First-principles data

With HSE06 hybrid DFT, we obtain for the (0001) surface of NiSnSb (R-3m) (21.1 Å film) a DOS within ~0.2 eV of E_F of 0.403 states/eV per atom.